Simulation summary

r²SCAN run on Ir2 Mg1 Sn1 [P4/mmm] finished: abs(CQ) for Ir = 348 MHz, highest ν_NQR(Ir) = 182 MHz
r2SCAN+rVV10 run on C₁₄H₁₂Br₂HgN₂O₄ [C2/c] finished: abs(CQ) for Hg = 254 MHz, highest ν_NQR(Hg) = 133 MHz
r²SCAN run on Al9 Ir2 Sr1 [P6/mmm] finished: abs(CQ) for Ir = 155 MHz, highest ν_NQR(Ir) = 77.3 MHz
r²SCAN run on Ba2 In1 [I4/mmm] finished: abs(CQ) for In = 96.1 MHz, highest ν_NQR(In) = 16.0 MHz
r²SCAN run on Al2 Ir1 Nb1 [P4/mmm] finished: abs(CQ) for Ir = 203 MHz, highest ν_NQR(Ir) = 101 MHz
r²SCAN run on Ir2 Mg1 Pt1 Y3 Zn2 [Amm2] finished: abs(CQ) for Ir = 399 MHz, highest ν_NQR(Ir) = 204 MHz, Vzz at the Pt nucleus = -14.8 ×10²¹ V/m², Pt-site field-gradient asymmetry parameter = 0.62
r²SCAN run on Ca2IrSi2 [P4/mbm] finished: abs(CQ) for Ir = 761 MHz, highest ν_NQR(Ir) = 381 MHz, Vzz at the Si nucleus = -1.77 ×10²¹ V/m², Si-site field-gradient asymmetry parameter = 0.41
r²SCAN run on Ag4 Au1 Ga3 Sr2 [P-4m2] finished: abs(CQ) for Au = 88.4 MHz, highest ν_NQR(Au) = 44.2 MHz